Computed values

| Formula | Theory | Remark | Result |
|---|---|---|---|
| Ir single atom on defective free-standing 1H-MoSe2 monolayer with a four-atom vacancy (1 Mo + 3 neighbouring Se) cut from the upper side | HSE06+rVV10 on r2SCAN+rVV10 geometries | not checked against measurements; the top is a crossing of two electronic states; leaving the opening costs more | penetration barrier from above, relative to the landing site 0.22 eV; through-layer migration barrier for an atom landing on the lower face, relative to its landing site 0.13 eV |
| Ir adatom on free-standing graphene with a F-passivated six-atom pore (one ring missing), one F on each of the 6 rim atoms | HSE06+rVV10 on r2SCAN+rVV10 geometries | not checked against measurements; a trap on the path costs more to leave; the highest hop lies on one face, not in the crossing | barrier to cross the sheet from its landing position 1.90 eV |
| one Fe atom on free-standing monolayer 1H-WSe2 with two Se vacancies, one in each face and as close as they can be | rev-vdW-DF2 on r2SCAN+rVV10 geometries | not checked against measurements; assumes that the spin changes freely; leaving the opening costs more | barrier to cross the sheet from its landing position 1.56 eV |
| single Mo adatom on a free-standing pristine 1T-PtS2 monolayer | HSE06+rVV10 on r2SCAN+rVV10 geometries | not checked against measurements; a trap on the path costs more to leave; this method shows no barrier at that structure | barrier to cross the sheet from its landing position -0.01 eV |
| single W atom on freestanding monolayer 1H-WSe2 with an O_Se substitutional defect in the upper face | rev-vdW-DF2 on r2SCAN+rVV10 geometries | not checked against measurements; the top is a crossing of two electronic states; a trap on the path costs more to leave; from below, a trap on the path costs more to leave; assumes that the spin changes freely | penetration barrier from above, relative to the landing site 1.65 eV |
| free-standing monolayer 1H-MoS2 at 2% biaxial tension with two S vacancies, one in each face and as close as possible, plus one adsorbed Rh atom | rev-vdW-DF2 on r2SCAN+rVV10 geometries | not checked against measurements; leaving the opening costs more | barrier to cross the sheet from its landing position 1.44 eV |
| one Ta atom on a free-standing trigonal-prismatic (1H) WS2 monolayer with two adjacent S top-bottom pairs missing | RPBE on r2SCAN+rVV10 geometries | not checked against measurements; leaving the opening costs more | barrier to cross the sheet from its landing position 2.71 eV |
| single Au adatom on free-standing graphene with a divacancy whose reconstruction gives three five-membered and three seven-membered rings | HSE06+rVV10 on r2SCAN+rVV10 geometries | not checked against measurements | barrier to cross the sheet from its landing position 5.10 eV |
| one Au atom on a freestanding ML h-BN membrane with a double-vacancy (DV) defect | RPBE on r2SCAN+rVV10 geometries | not checked against measurements; leaving the opening costs more | barrier to cross the sheet from its landing position 0.22 eV |
| isolated Ru atom on defective free-standing ML GaS (one V_S, upper face) | rev-vdW-DF2 on r2SCAN+rVV10 geometries | not checked against measurements; a trap on the path costs more to leave; from below, a trap on the path costs more to leave; the highest hop lies on one face, not in the crossing; leaving the opening costs more | penetration barrier from above, relative to the landing site 2.50 eV; through-layer migration barrier for an atom landing on the lower face, relative to its landing site 0.17 eV |
| one Fe atom on free-standing monolayer 1H-MoTe2 with one Te vacancy in the upper face | HSE06+rVV10 on r2SCAN+rVV10 geometries | not checked against measurements; assumes that the spin changes freely | penetration barrier from above, relative to the landing site 2.85 eV; through-layer migration barrier for an atom landing on the lower face, relative to its landing site 0.18 eV |
| individual K atom on a free-standing 1H-WS2 membrane with a hole of one W atom and the six S atoms bonded to it | HSE06+rVV10 on r2SCAN+rVV10 geometries | not checked against measurements; the empty opening is metastable; leaving the opening costs more | barrier to cross the sheet from its landing position 1.34 eV |